Q: What does r2SCAN meta-GGA give for orthorhombic Ru₆ZrY₅ (#71)?
A: The interband ε2 (0.5 eV) is 29, the interband ε2 (0.75 eV) is 12, the interband ε2 (1 eV) is 6.0, the interband ε2 (1.25 eV) is 9.2, the interband ε2 (1.5 eV) is 9.9 and the interband ε2 (2 eV) is 14.